DFT results

## B2P2H7F3 (P1, no. 1), (010)-oriented surface
r²SCAN+rVV10 results
specific surface energy: 0.25 J/m2

## hexagonal CdSe, (10-10)-oriented surface
r²SCAN+rVV10 results
specific surface energy: 0.43 J/m2

## YGe3 (Cmcm, no. 63), (150)-oriented surface
LDA results
specific surface energy: 1.12 J/m2

## SrCaHgGe (P4/nmm), (112) surface
r2SCAN results
specific surface energy: 0.68 J/m2